SnPtTe4 (Imma)
functional: PET-OMAD-S (machine-learned potential)
G_VRH: 12.36 GPa
Young's modulus (Voigt–Reuss–Hill average): 31.76 GPa
ν_VRH: 0.285
vL (polycrystal): 2.294 km/s
polycrystalline shear wave velocity: 1.258 km/s
ΘD (elastic): 135.6 K

cubic Ti7Ge (titanium germanide) (Pm-3, #200)
functional: MACE-MPA-0 (machine-learned potential)
G_VRH: 25.02 GPa
Young's modulus (Voigt–Reuss–Hill average): 69.88 GPa
elastic stiffness constant C11: 139.3 GPa
elastic stiffness constant C12: 99.01 GPa
elastic stiffness constant C44: 28.94 GPa
ν_VRH: 0.396

monoclinic Al2SSe2 (Cm, #8)
functional: SevenNet-0 (machine-learned potential)
G_VRH: 18.21 GPa
Young's modulus (Voigt–Reuss–Hill average): 44.53 GPa
ν_VRH: 0.223
vL (polycrystal): 3.942 km/s
polycrystalline shear wave velocity: 2.354 km/s
ΘD (elastic): 266.5 K

monoclinic Sr-Zn-Al compound Sr2ZnAl6 (C2/m, #12)
functional: PET-MAD-S 1.6 (machine-learned potential)
G_VRH: 22.84 GPa
Young's modulus (Voigt–Reuss–Hill average): 59.55 GPa
ν_VRH: 0.304
vL (polycrystal): 4.862 km/s
polycrystalline shear wave velocity: 2.581 km/s
ΘD (elastic): 308.0 K

ZrSn3S8 (R-3m)
functional: PET-MAD-S 1.6 (machine-learned potential)
G_VRH: 27.10 GPa
Young's modulus (Voigt–Reuss–Hill average): 67.49 GPa
elastic stiffness constant C11: 87.79 GPa
elastic stiffness constant C12: 28.42 GPa
elastic stiffness constant C13: 19.58 GPa
elastic stiffness constant C33: 87.02 GPa

rhombohedral FrKCl2 (francium potassium chloride) (R-3m, #166)
functional: PET-MAD-S 1.6+D3(BJ) (machine-learned potential)
G_VRH: 7.46 GPa
Young's modulus (Voigt–Reuss–Hill average): 19.23 GPa
elastic stiffness constant C11: 23.62 GPa
elastic stiffness constant C12: 8.04 GPa
elastic stiffness constant C13: 12.09 GPa
elastic stiffness constant C33: 25.72 GPa

Pb2TiSe2S2 (Fmm2)
functional: PET-OMat-S (machine-learned potential)
G_VRH: 10.44 GPa
Young's modulus (Voigt–Reuss–Hill average): 27.43 GPa
ν_VRH: 0.314
vL (polycrystal): 2.725 km/s
polycrystalline shear wave velocity: 1.421 km/s
ΘD (elastic): 150.0 K

Hf3Al5B (R32)
functional: PET-OMat-S (machine-learned potential)
G_VRH: 57.86 GPa
Young's modulus (Voigt–Reuss–Hill average): 149.1 GPa
highest Γ-point phonon frequency of the simulation cell: 455.2 cm^-1
ν_VRH: 0.288
vL (polycrystal): 5.053 km/s
polycrystalline shear wave velocity: 2.756 km/s

rhombohedral Cs-Li-Bi compound Cs3Li3Bi2 (R-3m, #166)
functional: DFT (PBEsol)
G_VRH: 4.75 GPa
Young's modulus (Voigt–Reuss–Hill average): 12.60 GPa
elastic stiffness constant C11: 20.88 GPa
elastic stiffness constant C12: 7.91 GPa
elastic stiffness constant C13: 8.07 GPa

cubic Mg-Ti-Pt-Pd compound MgTiPtPd (F-43m, #216)
functional: PET-OMat-S (machine-learned potential)
G_VRH: 33.48 GPa
Young's modulus (Voigt–Reuss–Hill average): 92.93 GPa
elastic stiffness constant C11: 152.8 GPa
elastic stiffness constant C12: 131.0 GPa
elastic stiffness constant C44: 67.62 GPa
ν_VRH: 0.388

hexagonal CsLiSe (cesium lithium selenide) (P-6m2, #187)
functional: PBEsol+D3(BJ)
G_VRH: 16.14 GPa
Young's modulus (Voigt–Reuss–Hill average): 40.18 GPa
elastic stiffness constant C11: 49.95 GPa
elastic stiffness constant C12: 19.14 GPa
elastic stiffness constant C13: 12.57 GPa

cubic Ag-In compound AgIn2 (Fm-3m, #225)
functional: PET-OMAD-S (machine-learned potential)
G_VRH: 11.46 GPa
Young's modulus (Voigt–Reuss–Hill average): 32.22 GPa
elastic stiffness constant C11: 69.98 GPa
elastic stiffness constant C12: 50.04 GPa
elastic stiffness constant C44: 12.58 GPa
highest Γ-point phonon frequency of the simulation cell: 151.2 cm^-1

tetragonal Ca4Pt2FeNiN2 (I4/mmm, #139)
functional: MACE-MPA-0 (machine-learned potential)
G_VRH: 47.38 GPa
Young's modulus (Voigt–Reuss–Hill average): 120.3 GPa
highest Γ-point phonon frequency of the simulation cell: 764.3 cm^-1
ΔH_mix relative to Ca2PtNiN (P4/mmm) and Ca2PtFeN (P4/mmm): -12.82 meV/atom
ν_VRH: 0.269
vL (polycrystal): 4.785 km/s

ZnCdI4 (P2221)
functional: PET-MAD-S 1.6 (machine-learned potential)
G_VRH: 5.41 GPa
Young's modulus (Voigt–Reuss–Hill average): 13.46 GPa
ν_VRH: 0.244
vL (polycrystal): 1.848 km/s
polycrystalline shear wave velocity: 1.076 km/s
ΘD (elastic): 103.4 K

AgIn3As2S2 (P-4m2)
functional: MACE-MPA-0 (machine-learned potential)
G_VRH: 17.71 GPa
Young's modulus (Voigt–Reuss–Hill average): 47.73 GPa
elastic stiffness constant C11: 81.74 GPa
elastic stiffness constant C12: 30.37 GPa
elastic stiffness constant C13: 44.89 GPa
elastic stiffness constant C33: 65.46 GPa

monoclinic SnPb2O6 (tin lead oxide) (C2/m, #12)
functional: SevenNet-l3i5 (machine-learned potential)
G_VRH: 30.53 GPa
Young's modulus (Voigt–Reuss–Hill average): 81.54 GPa
highest Γ-point phonon frequency of the simulation cell: 629.0 cm^-1
ΔH_mix relative to PbO2 (C2/m) and SnO2 (C2/m): 9.196 meV/atom
ν_VRH: 0.336
vL (polycrystal): 3.933 km/s

tetragonal Ba2TiCuN (barium titanium copper nitride) (P4/mmm, #123)
functional: MACE-MPA-0 (machine-learned potential)
G_VRH: 21.28 GPa
Young's modulus (Voigt–Reuss–Hill average): 54.12 GPa
elastic stiffness constant C11: 73.77 GPa
elastic stiffness constant C12: 8.99 GPa
elastic stiffness constant C13: 14.97 GPa
elastic stiffness constant C33: 151.1 GPa

In6N4PAs (P3m1)
functional: DFT (PBEsol)
G_VRH: 36.88 GPa
Young's modulus (Voigt–Reuss–Hill average): 98.02 GPa
elastic stiffness constant C11: 148.2 GPa
elastic stiffness constant C12: 67.31 GPa
elastic stiffness constant C13: 64.74 GPa
elastic stiffness constant C33: 169.9 GPa

cubic Y-Pt-Ag compound YPt4Ag (F-43m, #216)
functional: PET-MAD-S 1.6 (machine-learned potential)
G_VRH: 80.52 GPa
Young's modulus (Voigt–Reuss–Hill average): 207.2 GPa
elastic stiffness constant C11: 239.7 GPa
elastic stiffness constant C12: 122.9 GPa
elastic stiffness constant C44: 99.80 GPa
ν_VRH: 0.287

monoclinic VTi3Si2Ge2 (Pm, #6)
functional: SevenNet-0 (machine-learned potential)
G_VRH: 46.48 GPa
Young's modulus (Voigt–Reuss–Hill average): 124.5 GPa
ν_VRH: 0.339
vL (polycrystal): 5.910 km/s
polycrystalline shear wave velocity: 2.914 km/s
ΘD (elastic): 394.8 K

tetragonal Sc-Ir-Ga compound Sc3Ir2Ga (P4/mmm, #123)
functional: PET-OMAD-S (machine-learned potential)
G_VRH: 32.48 GPa
Young's modulus (Voigt–Reuss–Hill average): 89.69 GPa
elastic stiffness constant C11: 140.5 GPa
elastic stiffness constant C12: 135.9 GPa
elastic stiffness constant C13: 108.9 GPa
elastic stiffness constant C33: 144.1 GPa

Ca2PdSe (R-3m)
functional: PET-OMat-S (machine-learned potential)
G_VRH: 23.18 GPa
Young's modulus (Voigt–Reuss–Hill average): 59.25 GPa
elastic stiffness constant C11: 72.62 GPa
elastic stiffness constant C12: 25.82 GPa
elastic stiffness constant C13: 32.00 GPa
elastic stiffness constant C33: 75.61 GPa

tetragonal Hf-Ti-W-Pd compound HfTiWPd (P4mm, #99)
functional: SevenNet-0 (machine-learned potential)
G_VRH: 18.54 GPa
Young's modulus (Voigt–Reuss–Hill average): 53.63 GPa
elastic stiffness constant C11: 192.8 GPa
elastic stiffness constant C12: 158.4 GPa
elastic stiffness constant C13: 158.9 GPa
elastic stiffness constant C33: 173.6 GPa

K2NaNbO4 (I-4)
functional: MACE-MPA-0 (machine-learned potential)
G_VRH: 12.53 GPa
Young's modulus (Voigt–Reuss–Hill average): 33.34 GPa
elastic stiffness constant C11: 55.65 GPa
elastic stiffness constant C12: 23.68 GPa
elastic stiffness constant C13: 28.71 GPa
elastic stiffness constant C33: 32.44 GPa